[PBEsol] FeLaSi (No. 129), (100) facet, 6.1 Å thick film: magnetization M = 0.3 μB per atom